Simulation summary

With DFT-HSE06, we obtain for Si-site Bi in 4H-SiC (4H polytype, +1 charge state at the silicon h site) (remark: from a small supercell, whose images affect the defect strongly) a Bi self-force constant along the softest principal axis of 28.2 eV/Å², an on-site force constant of Bi along the intermediate principal axis of 29.0 eV/Å² and an on-site force constant of Bi along the stiffest direction of 29.0 eV/Å². With DFT-PBEsol, we obtain for Ga-site Bi in GaN (charge state q = 0) a Bi self-force constant along the softest principal axis of 17.6 eV/Å², an on-site force constant of Bi along the intermediate principal axis of 18.2 eV/Å² and an on-site force constant of Bi along the stiffest direction of 18.2 eV/Å². Calculations on a substitutional Bi impurity in Si (net charge +1 e) with DFT-HSE06 (remark: from a small supercell, whose images affect the defect strongly) yield an on-site IFC of Bi (isotropic) of 12.6 eV/Å². With DFT-HSE06, we obtain for Bi on Si's site in zinc-blende GeSi in F-43m (ordered model, charge +1) (remark: from a small supercell, whose images affect the defect strongly) an on-site IFC of Bi (isotropic) of 11.9 eV/Å².